Simulation summary

compound & symmetry & case & method & remark & result & experimental value \\
\hline
cinnabar-type HgTe & - & - & B1WC & - & theoretical largest spacing between adjacent energy levels near the Fermi level 1.436 eV; theoretical E_LUMO − E_HOMO 1.436 eV & HgTe (F-43m): band gap 0.0 eV (300 K) \\
MgCd₃HgTe₅ & No. 160 & point defect Bi_Te (next to 3 Cd and 1 Mg), substitution level 1/20 & DFT (r2SCAN) & doubtful: the moment doesn't fit the electron count, so bands are partly filled on this k-mesh & theoretical largest spacing between adjacent energy levels near the Fermi level 0.311 eV; theoretical E_LUMO − E_HOMO 0.000 eV & - \\
Hf2ZrTiO8 & P-42m & - & GW (G0W0 from r2SCAN) & - & theoretical largest spacing between adjacent energy levels near the Fermi level 5.590 eV; theoretical E_LUMO − E_HOMO 5.590 eV & - \\
Li₂LaBiSe₄ & No. 10 & neutral point defect V_La, cell size N_atoms = 32 & DD-r2SCANH & - & theoretical largest spacing between adjacent energy levels near the Fermi level 1.832 eV; theoretical E_LUMO − E_HOMO 0.000 eV; total spin moment ms of the cell 1 μ_B; maximum local spin moment 0.173 μ_B & - \\
Y₆NiI₁₀ & No. 2 & point defect Te_I (site 2 of 5), x_Te = 10% & hybrid DFT (HSE06) & - & theoretical largest spacing between adjacent energy levels near the Fermi level 1.220 eV; theoretical E_LUMO − E_HOMO 0.730 eV; total spin moment ms of the cell 1 μ_B; maximum local spin moment 0.182 μ_B & - \\
RuAgBi₂O₆ & No. 146 & neutral point defect Fᵢ, cell size N_atoms = 30 & hybrid DFT (HSE06) & - & theoretical largest spacing between adjacent energy levels near the Fermi level 0.590 eV; theoretical E_LUMO − E_HOMO 0.097 eV; total spin moment ms of the cell 8 μ_B; maximum local spin moment 1.704 μ_B & - \\
MoO₃ & No. 52 & - & DFT (LDA) & - & theoretical largest spacing between adjacent energy levels near the Fermi level 1.812 eV; theoretical E_LUMO − E_HOMO 1.812 eV & MoO3 (Pnma): band gap 2.9 eV (crystalline) \\
HgZnC₄N₄S₄ & No. 1 & neutral point defect C_N, cell size N_atoms = 28 & HISS & doubtful & theoretical largest spacing between adjacent energy levels near the Fermi level 2.110 eV & - \\
SrBi₂O₆ & No. 162 & point defect Ru_Bi, x_Ru = 6.25% & hybrid DFT (HSE06) & - & theoretical largest spacing between adjacent energy levels near the Fermi level 2.308 eV; theoretical E_LUMO − E_HOMO 2.308 eV; total spin moment ms of the cell 3 μ_B; maximum local spin moment 1.791 μ_B & undoped SrBi2O6 (P-31m): optical gap 2.0 eV (diffuse reflectance) \\
InAl₃P₄ & No. 115 & - & hybrid DFT (HSE06) & - & theoretical largest spacing between adjacent energy levels near the Fermi level 2.226 eV; theoretical E_LUMO − E_HOMO 2.226 eV & - \\
MgPb3Sn2S6 & P3m1 & Ge substituting for Pb (site 1 of 3), 1 in 9 & B3LYP & - & theoretical largest spacing between adjacent energy levels near the Fermi level 1.155 eV; theoretical E_LUMO − E_HOMO 1.155 eV & - \\
Ga₂S₂Se & No. 109 & point defect Hg_Ga, substitution level 1/12 & hybrid DFT (HSE06) & - & theoretical largest spacing between adjacent energy levels near the Fermi level 2.657 eV; theoretical E_LUMO − E_HOMO 0.110 eV; total spin moment ms of the cell 1 μ_B; maximum local spin moment 0.379 μ_B & - \\